DFT results

Mg3Zn5O8 (Imm2), +0.75% biaxial strain in the (010) plane
functional: GGA-PBE
largest O–ligand distance in the first coordination shell: 2.063 Å
relative change in the (010) interplanar spacing: -0.740 %

spinel Y₂CdS₄
functional: SCAN
volume: 25 A^3/atom